DFT results

Task: estimate the DFT (PBEsol) result for MnCu2Zn [P4/mmm] ((001) in-plane biaxial strain of -1%).
Answer: average volume per atom 12.1 Å³ per atom

Q: What does r²SCAN+D3(BJ) give for P4S9 [P2_1/c] (under uniaxial strain of -2% in the [100] direction)?
A: The maximum first-shell bond length around sulfur is 2.118 Å.